Crystal	Case	Theory	Remark	BE(Cu 2p3/2) relative to the Fermi edge with single-line experimental calibration [eV]	Cu 2p3/2 relative binding energy (substrate line set to zero) [eV]
bare Cu(111)	surface Cu atom (bonded to 9 Cu, and to Si of the adsorbate; level with the adsorbate-free surface's top heavy atom; one of 2 alike) beside reacted Si2Cl6 (split into Cl5Si2 (on Cu) and Cl (on Cu)), coverage 1.14 per nm²	RPBE ΔSCF on r2SCAN+rVV10 geometries	its lab check passed, but had no case like this; other products may be lower	932.93	0.12